{"compound": "Co2Sc2Si", "space_group": "C2/c", "method": "MACE-MPA-0 (machine-learned potential)", "remark": "without LO-TO splitting", "highest phonon wavenumber at q = 0 (without LO–TO splitting) [cm⁻¹]": 339}
{"compound": "AlTi5Zn4", "space_group": "P4/mmm", "method": "PET-OMat-S (machine-learned potential)", "remark": "without LO-TO splitting", "highest phonon wavenumber at q = 0 (without LO–TO splitting) [cm⁻¹]": 295}